DFT results

compound  symmetry  system  theory  VBM depth below vacuum [eV]
PtS₂  P3̄m1  ultrathin sheet, thickness of 3 layers  optB88-vdW  5.59
Hf₂ZrS₂Se₄  Cm  ultrathin sheet, thickness of 2 layers  HSE06 hybrid DFT  6.25